Simulation summary

- triclinic Li2La3CmSb2O12 (P1), antimony-121 Mössbauer spectra: DFT-r2SCAN site-averaged isomer shift δIS (rel. to InSb) 8.07 mm/s
- MnSb4SeS6 (C2/m), 121Sb Mössbauer spectrum: r2SCAN+rVV10 site-averaged isomer shift δIS (rel. to InSb) -6.86 mm/s